r²SCAN gives LaAu5Si2 [Immm] an interband ε2 (0.5 eV) of 48, an interband ε2 (0.75 eV) of 40, an interband ε2 (1 eV) of 26, an interband ε2 (1.25 eV) of 20, an interband ε2 (1.5 eV) of 19 and an interband ε2 (2 eV) of 17.
r²SCAN predicts that cubic BaF6Sn [Fm-3m] has a bulk modulus of 43 GPa.
r2SCAN+rVV10 predicts that triclinic C9H9Cl3 [P-1] has an elastic constant (C24) of 0.5 GPa, an elastic constant (C25) of -2.3 GPa, an elastic constant (C26) of -0.5 GPa, an elastic constant (C34) of 0.8 GPa, an elastic constant (C35) of -7.6 GPa and an elastic constant (C36) of -0.7 GPa.
r2SCAN+rVV10 predicts that orthorhombic RhSr4 [Cmmm] has a states at the Fermi level per eV per atom of its element (Sr 4d) of 0.57 and a states at the Fermi level per eV per atom of its element (Rh 4d) of 0.13.